Simulation summary

| Formula | Space group | System | Method | Remark | Result |
|---|---|---|---|---|---|
| ZnHg3S4 | Cm | - | PBEsol | - | density 6.920 g/cm³; mean distance to the nearest neighbour 2.437 Å; lattice constant a 15.08 Å; lattice constant b 4.054 Å; lattice constant c 7.045 Å; β of the conventional cell 117.6 ° |
| tetragonal Na2LiSbI6 | P4/m, no. 83 | - | HSE06@PBE | - | calculated smallest direct gap 0.622 eV |
| tetragonal Ga2AlYN4 | I-4, no. 82 | [001] axis strained by +1.6%, remaining dimensions unchanged | mBJ | - | hole mass (harmonic mean over directions) 2.023 m_e |
| tetragonal Zn3S2Te | I-4m2, no. 119 | - | SevenNet-0 (machine-learned potential) | without LO-TO splitting | top optical phonon 271 cm-1 |